| Crystal | Symmetry | Theory | Result |
|---|---|---|---|
| W3Mo3Co7 | R3m | DFT-r2SCAN | computed bandgap 0.0 eV |
| MoCrC2Se2 | P2/m | PET-OMat-S (machine-learned potential) | shear modulus (VRH average) 69.40 GPa; E_VRH 177.3 GPa; isotropic Poisson ratio (VRH) 0.277; longitudinal acoustic velocity (polycrystalline average) 6.036 km s⁻¹; transverse sound velocity vt of the polycrystalline aggregate 3.350 km s⁻¹; θD from elastic constants 452.8 K |
| ordered MgSe₀.₈Te₀.₂ | I-4m2, No. 119 | DFT-PBE | direction-averaged hole mass mh (harmonic mean) 0.742 m₀ |
| cubic LaTiO3 | Pm-3m | DFT-PBE | average DOS within approximately ±0.2 eV of the Fermi level 0.427 states/eV per atom |